Y3Ag3Al8 in C2/m, Ge incorporated on the Al sublattice (Ge_Al) (5-fold site), 1-in-16 replacement; DFT-HSE06; substitution energy: 0.23 eV
Zr3Ru4Ga in R-3m, Sn incorporated on the Ga sublattice (Sn_Ga), 1-in-4 replacement; DFT-HSE06; substitution energy: -0.08 eV
Ti3Cu2AgS8 in R-3m; DFT (LDA); density of states within about 0.4 eV of the Fermi level: 0.409 states/eV per atom; energy of mixing from Ti3Cu3S8 and Ti3Ag3S8 in the R-3m structure: -2.753 meV/atom
In2SbSe in P4/mmm, (110) surface, 8.9 Å film; r2SCAN+D4+SOC (remark: doubtful); work function: 4.29 eV
Ti2ZnAl3, (100) film, about 8 Å thick (on the ordered crystal's own axes), with Sn for the outermost Al; DFT-PBEsol; work function: 4.46 eV
ScNi2P2 in I4/mmm, (100) face, 7.4 Å slab; DFT-PBEsol; calculated band gap: 0.00 eV
La2Pd4ZnHg3 in C222; MACE-MPA-0 (machine-learned potential); highest zone-centre vibration of the computed cell: 184.6 cm⁻¹; energy of mixing from LaPd2Zn2 and LaPd2Hg2 in the I4/mmm structure: 2.543 meV/atom
Na2LiCoH6 in Fm-3m, (110) face, 4.9 Å slab; DFT-r2SCAN; electron affinity: 1.80 eV
Ru2IrCo2 in R3m, Au incorporated on the Co sublattice (Au_Co) (next to 6 Co and 6 Ru), 7.14% Au substitution; DFT-PBEsol; density of states within about 0.4 eV of the Fermi level: 1.285 states/eV per atom; spin polarisation near the Fermi level: -6.02 %; net spin moment of the cell: 14.3 μB; largest spin moment on one atom: 1.255 μB
HgZn3Se4 in P3m1, (11-20) face, 4.1 Å slab; optB88-vdW; electron affinity: 3.58 eV
MAX-phase Ta2GaC, Si incorporated on the C sublattice (Si_C), 1-in-8 replacement; DFT-PBEsol; density of states within about 0.4 eV of the Fermi level: 0.393 states/eV per atom
Sn2Pb3HgSe6 in C2/m; DFT-PBEsol (remark: doubtful: the cell and its end members may not have kept one structure); energy of mixing from Sn5HgSe6 and Pb5HgSe6 in the C2/m structure: 3.496 meV/atom